We ran dielectric-dependent r2SCAN hybrid on r2SCAN geometries on rhodium impurity on a silicon site at a pure-edge Lomer dislocation in cubic Si (elemental silicon) (Fd-3m) (Burgers vector 1/2⟨110⟩, line along ⟨110⟩, glide plane (001), core structure: 5/7 ring, one defect per 15.4 Å of line) (remark: the same calculation in r2SCAN missed its lab check; the crystal between the cell's cores is strongly sheared) and found that its binding energy to the dislocation (positive if they attract, Fermi level at mid-gap, charge -1 at the core and +1 in the bulk) is 0.93 eV.